Within r²SCAN with half a core hole, a hydroxyl's O at interstitial H (charge +1) in amorphous InGaZnO₄ with a low mass density of 5.24 g cm⁻³ (remark: such values missed their lab check; a learned potential made the glass; some sites aren't minima in HSE06; some sites include a lasting rearrangement of the glass) is found to have a mean O K-edge absorption centroid energy of the 5 O atoms bonded to 1 In and 1 Ga (window 528–548 eV, broadening 1 eV, energy scale calibrated to the measured peak of ZnO) of 540.29 eV, a centre of gravity of the oxygen K-edge absorption spectrum over 528–548 eV, with 1 eV broadening and calibration to the measured peak of ZnO, averaged across the 3 sites with 1 In, 1 Ga and 1 Zn as bonded neighbours of 540.11 eV, an E_centroid (O K-edge XAS, 528–548 eV, 1 eV broadening, calibrated to expt. ZnO peak, avg. of the 3 sites bonded to 3 Zn) of 540.06 eV, an avg. O K-edge XAS ΔE_onset (36 sites, ref. same atom without defect) of 2.23 eV and an O K-edge absorption onset shift relative to the same atom without the defect, minimum over 36 sites of 1.42 eV.
Within r²SCAN with a full core hole, a hydroxyl's O at interstitial H (charge +1) in amorphous multicomponent oxide with In, Ga and Zn cations in a mole ratio of 1:1:2 (remark: such values missed their lab check; a learned potential made the glass; some sites include a lasting rearrangement of the glass) is found to have an O K-edge XANES centroid energy (max. of 34 sites, range 528–548 eV, broadening 1 eV, calibrated to the expt. ZnO peak) of 539.97 eV, a 1-sigma spread of the intensity-weighted mean energy of the O K-edge absorption over 34 sites of 0.24 eV, a mean O K-edge absorption centroid energy of the 4 O atoms bonded to 1 Ga and 1 Zn (window 528–548 eV, broadening 1 eV, energy scale calibrated to the measured peak of ZnO) of 539.32 eV, a mean O K-edge absorption centroid energy of the 7 O atoms bonded to 2 In and 1 Zn (window 528–548 eV, broadening 1 eV, energy scale calibrated to the measured peak of ZnO) of 539.15 eV, a mean O K-edge absorption centroid energy of the 3 O atoms bonded to 1 In and 1 Ga (window 528–548 eV, broadening 1 eV, energy scale calibrated to the measured peak of ZnO) of 539.47 eV and a centre of gravity of the oxygen K-edge absorption spectrum over 528–548 eV, with 1 eV broadening and calibration to the measured peak of ZnO, averaged across the 3 sites with 1 In, 1 Ga and 1 Zn as bonded neighbours of 539.66 eV.
Within r²SCAN with half a core hole, a random O atom in amorphous multicomponent oxide with In, Ga and Zn cations in a mole ratio of 1:3:6 (without defects) (remark: such values missed their lab check; a learned potential made the glass) is found to have a centre of gravity of the oxygen K-edge absorption spectrum over 528–548 eV, with 1 eV broadening and calibration to the measured peak of ZnO, averaged across the 7 sites with 1 In, 1 Ga and 2 Zn as bonded neighbours of 538.86 eV, a mean O K-edge absorption centroid energy of the 3 O atoms bonded to 1 In and 2 Zn (window 528–548 eV, broadening 1 eV, energy scale calibrated to the measured peak of ZnO) of 538.52 eV, a mean O K-edge absorption centroid energy of the 6 O atoms bonded to 1 In and 3 Zn (window 528–548 eV, broadening 1 eV, energy scale calibrated to the measured peak of ZnO) of 538.91 eV and an E_centroid (O K-edge XAS, 528–548 eV, 1 eV broadening, calibrated to expt. ZnO peak, avg. of the 3 sites bonded to 4 Zn) of 538.86 eV.